Calculated properties

crystal	space group	case	method	lattice constant a [Å]	lattice constant c [Å]	density [g/cm³]	mean distance to the nearest neighbour [Å]	shortest distance from O to its first shell of neighbours [Å]	longest distance from O to its first shell of neighbours [Å]
tetragonal RbKCdO₂	I4mm	-1.5% isotropic strain within the (001) plane	DFT-HSE06	3.987	14.52	3.871	2.297	1.967	1.970